1. grain-boundary diffusion of Ta along the (20-21)[1-210] symmetric tilt boundary of hcp Ru: r²SCAN (remark: this method missed its lab check) relative energy of substitutional Ta, referenced to the most stable Ta state there 0.00 eV, E(Ta_Ru + V_Ru pair) − E(most stable Ta state there) 1.39 eV